1. non-crystalline In–Ga–Zn oxide with [In]:[Ga]:[Zn] = 2:1:3, In atom (bonded to 5 O; 2.61 Å from the defect) at an O vacancy holding one H (charge +1; as H on metal; the missing O was bonded to 1 In, 2 Ga and 1 Zn; nearest metals Ga at 1.8 Å, Zn at 2.0 Å, Ga at 2.3 Å, In at 2.6 Å and In at 3.3 Å): r2SCAN (remark: not checked against measurements; a learned potential made the glass; without the cell's charged background, about 0.2 eV higher per unit of positive charge; with the core hole its sign may differ) initial-state In 1s binding-energy shift (relative to its element's mean in the defect-free film) 0.00 eV, initial-state In 1s binding-energy shift (relative to the same atom without the defect) 0.07 eV
2. non-crystalline In–Ga–Zn oxide with [In]:[Ga]:[Zn] = 2:1:1, In atom (bonded to 5 O; 3.87 Å from the defect) at interstitial H (charge -1; as H on metal; nearest metals Zn at 1.5 Å, Ga at 2.1 Å, In at 2.6 Å, In at 3.2 Å and Ga at 3.5 Å): r2SCAN (remark: not checked against measurements; a learned potential made the glass; usually not the lowest form at this charge; without the cell's charged background, about 0.2 eV higher per unit of positive charge; with the core hole its sign may differ) initial-state In 1s binding-energy shift (relative to its element's mean in the defect-free film) -0.06 eV, initial-state In 1s binding-energy shift (relative to the same atom without the defect) 0.06 eV
3. amorphous InGaZnO4, In atom (neighbours O at 2.11, 2.16, 2.17, 2.19 and 2.30 Å; nearest metal Zn at 3.09 Å), defect-free, quenched sample 7: r2SCAN (remark: not checked against measurements; a learned potential made the glass) initial-state In 1s binding-energy shift (relative to its element's mean in the defect-free film) 0.66 eV
4. amorphous In-Ga oxide (In:Ga = 2:1), In atom (bonded to 5 O; to 6 O without the defect; 3.17 Å from the defect) at interstitial H (charge -1; as a hydroxyl; nearest metals In at 2.5 Å, Ga at 2.5 Å, In at 2.6 Å, In at 2.6 Å and In at 2.9 Å): r2SCAN (remark: not checked against measurements; a learned potential made the glass; it may ionize in a larger cell; metals trap two of the electrons, and in HSE06 such forms are almost never as stable as charge +1; includes a lasting rearrangement of the glass; without the cell's charged background, about 0.2 eV higher per unit of positive charge; with the core hole its sign may differ) initial-state In 1s binding-energy shift (relative to its element's mean in the defect-free film) -0.03 eV, initial-state In 1s binding-energy shift (relative to the same atom without the defect) -0.08 eV
5. non-crystalline In–Ga–Zn oxide with [In]:[Ga]:[Zn] = 1:3:6, In atom (bonded to 5 O; 3.98 Å from the defect) at an O vacancy (charge +2; the missing O was bonded to 4 Zn; nearest metals Zn at 2.2 Å, Zn at 2.3 Å, Zn at 2.5 Å, Zn at 2.6 Å and Zn at 2.7 Å): r2SCAN (remark: not checked against measurements; a learned potential made the glass; without the cell's charged background, about 0.2 eV higher per unit of positive charge; with the core hole its sign may differ) initial-state In 1s binding-energy shift (relative to its element's mean in the defect-free film) 0.19 eV, initial-state In 1s binding-energy shift (relative to the same atom without the defect) 0.13 eV
6. amorphous In-Ga mixed oxide with a molar In-to-Ga ratio of 3:1, In atom (bonded to 5 O; 3.51 Å from the defect) at interstitial H (charge +1; as a hydroxyl; nearest metals In at 2.6 Å, In at 2.7 Å, In at 2.8 Å, Ga at 2.9 Å and In at 3.5 Å): r2SCAN (remark: not checked against measurements; a learned potential made the glass; without the cell's charged background, about 0.2 eV higher per unit of positive charge; with the core hole its sign may differ) initial-state In 1s binding-energy shift (relative to its element's mean in the defect-free film) -0.15 eV, initial-state In 1s binding-energy shift (relative to the same atom without the defect) 0.07 eV
7. amorphous In-Ga-Zn oxide (In:Ga:Zn = 3:1:1), In atom (bonded to 6 O; 2.73 Å from the defect) at interstitial H (charge +1; as a hydroxyl; nearest metals In at 2.6 Å, In at 2.7 Å, Zn at 2.9 Å, In at 2.9 Å and In at 3.1 Å): r2SCAN (remark: not checked against measurements; a learned potential made the glass; without the cell's charged background, about 0.2 eV higher per unit of positive charge; with the core hole its sign may differ) initial-state In 1s binding-energy shift (relative to its element's mean in the defect-free film) 0.11 eV, initial-state In 1s binding-energy shift (relative to the same atom without the defect) -0.06 eV
8. In$_{2}$O$_{3}$ in the amorphous state, In atom (bonded to 5 O; 3.67 Å from the defect) at an O vacancy (charge +2; the missing O was bonded to 4 In; nearest metals In at 2.2 Å, In at 2.5 Å, In at 2.9 Å, In at 3.0 Å and In at 3.6 Å): r2SCAN (remark: not checked against measurements; a learned potential made the glass; without the cell's charged background, about 0.2 eV higher per unit of positive charge; with the core hole its sign may differ) initial-state In 1s binding-energy shift (relative to its element's mean in the defect-free film) 0.18 eV, initial-state In 1s binding-energy shift (relative to the same atom without the defect) 0.05 eV
9. amorphous In-Ga-Zn oxide (In:Ga:Zn = 1:2:1), In atom (with a share of the trapped electrons; neighbours O at 2.16, 2.16 and 2.17 Å; nearest metal Ga at 2.75 Å; 1.55 Å from the defect) at an O vacancy (charge 0; the missing O was bonded to 1 In and 2 Ga; nearest metals In at 1.6 Å, Ga at 1.7 Å, Ga at 2.1 Å, Ga at 3.5 Å and Ga at 3.7 Å): r2SCAN (remark: not checked against measurements; a learned potential made the glass; with the core hole its sign may differ) initial-state In 1s binding-energy shift (relative to its element's mean in the defect-free film) -0.20 eV, initial-state In 1s binding-energy shift (relative to the same atom without the defect) -0.25 eV
10. non-crystalline In–Ga–Zn oxide with [In]:[Ga]:[Zn] = 2:1:2, In atom (neighbours O at 2.03, 2.05, 2.12, 2.23 and 2.43 Å; nearest metal Zn at 3.15 Å; 2.76 Å from the defect) at interstitial H (charge +1; as a hydroxyl; nearest metals Zn at 2.4 Å, Zn at 2.5 Å, In at 2.8 Å, Ga at 3.0 Å and In at 3.1 Å): r2SCAN (remark: not checked against measurements; a learned potential made the glass; without the cell's charged background, about 0.2 eV higher per unit of positive charge; with the core hole its sign may differ) initial-state In 1s binding-energy shift (relative to its element's mean in the defect-free film) 0.46 eV, initial-state In 1s binding-energy shift (relative to the same atom without the defect) 0.57 eV
11. amorphous In-Zn oxide (In:Zn = 1:5), In atom (neighbours O at 2.06, 2.08, 2.10, 2.16 and 2.18 Å; nearest metal Zn at 2.90 Å; 2.93 Å from the defect) at an O vacancy (charge +2; the missing O was bonded to 3 In; nearest metals In at 2.1 Å, In at 2.3 Å, In at 2.9 Å, Zn at 2.9 Å and Zn at 3.1 Å): r2SCAN (remark: not checked against measurements; a learned potential made the glass; includes a lasting rearrangement of the glass; without the cell's charged background, about 0.2 eV higher per unit of positive charge; with the core hole its sign may differ) initial-state In 1s binding-energy shift (relative to its element's mean in the defect-free film) -0.50 eV, initial-state In 1s binding-energy shift (relative to the same atom without the defect) -0.62 eV
12. non-crystalline In–Ga–Zn oxide with [In]:[Ga]:[Zn] = 4:2:3, In atom (bonded to 6 O; 3.64 Å from the defect) at interstitial H (charge -1; as H on metal; nearest metals In at 1.8 Å, In at 2.0 Å, Ga at 2.8 Å, Zn at 3.3 Å and Zn at 3.4 Å): r2SCAN (remark: not checked against measurements; a learned potential made the glass; usually not the lowest form at this charge; includes a lasting rearrangement of the glass; without the cell's charged background, about 0.2 eV higher per unit of positive charge; with the core hole its sign may differ) initial-state In 1s binding-energy shift (relative to its element's mean in the defect-free film) 0.49 eV, initial-state In 1s binding-energy shift (relative to the same atom without the defect) 0.19 eV
13. amorphous In-Ga-Zn oxide (In:Ga:Zn = 3:1:2), In atom (bonded to 5 O; to 6 O without the defect; 2.95 Å from the defect) at interstitial H (charge -1; as a hydroxyl; nearest metals In at 2.3 Å, In at 2.4 Å, In at 2.4 Å, In at 2.8 Å and In at 2.9 Å): r2SCAN (remark: not checked against measurements; a learned potential made the glass; it may ionize in a larger cell; metals trap two of the electrons, and in HSE06 such forms are almost never as stable as charge +1; without the cell's charged background, about 0.2 eV higher per unit of positive charge; with the core hole its sign may differ) initial-state In 1s binding-energy shift (relative to its element's mean in the defect-free film) 0.09 eV, initial-state In 1s binding-energy shift (relative to the same atom without the defect) 0.00 eV
14. non-crystalline In–Ga–Zn oxide with [In]:[Ga]:[Zn] = 10:1:1, In atom (bonded to 6 O; 2.91 Å from the defect) at interstitial H (charge +1; as a hydroxyl; nearest metals Zn at 2.2 Å, In at 2.6 Å, In at 2.7 Å, In at 2.8 Å and In at 2.9 Å): r2SCAN (remark: not checked against measurements; a learned potential made the glass; without the cell's charged background, about 0.2 eV higher per unit of positive charge; with the core hole its sign may differ) initial-state In 1s binding-energy shift (relative to its element's mean in the defect-free film) 0.09 eV, initial-state In 1s binding-energy shift (relative to the same atom without the defect) 0.35 eV
15. amorphous In-Ga mixed oxide with a molar In-to-Ga ratio of 1:1, In atom (bonded to 5 O; 3.98 Å from the defect) at interstitial H (charge +1; as a hydroxyl; nearest metals Ga at 2.4 Å, In at 2.6 Å, In at 2.6 Å, In at 2.9 Å and In at 3.2 Å): r2SCAN (remark: not checked against measurements; a learned potential made the glass; without the cell's charged background, about 0.2 eV higher per unit of positive charge; with the core hole its sign may differ) initial-state In 1s binding-energy shift (relative to its element's mean in the defect-free film) -0.07 eV, initial-state In 1s binding-energy shift (relative to the same atom without the defect) 0.01 eV
16. non-crystalline In–Ga–Zn oxide with [In]:[Ga]:[Zn] = 5:1:6, In atom (with a share of the trapped electrons; neighbours O at 2.12, 2.12 and 2.20 Å; nearest metal In at 2.79 Å; 2.3 Å from the defect) at an O vacancy holding one H (charge -1; as H on metal; the missing O was bonded to 2 In and 2 Zn; nearest metals Zn at 2.0 Å, Zn at 2.1 Å, In at 2.1 Å, In at 2.3 Å and In at 3.7 Å): r2SCAN (remark: not checked against measurements; a learned potential made the glass; metals trap two of the electrons, and in HSE06 such forms are almost never as stable as charge +1; includes a lasting rearrangement of the glass; without the cell's charged background, about 0.2 eV higher per unit of positive charge; with the core hole its sign may differ) initial-state In 1s binding-energy shift (relative to its element's mean in the defect-free film) 0.41 eV, initial-state In 1s binding-energy shift (relative to the same atom without the defect) 0.32 eV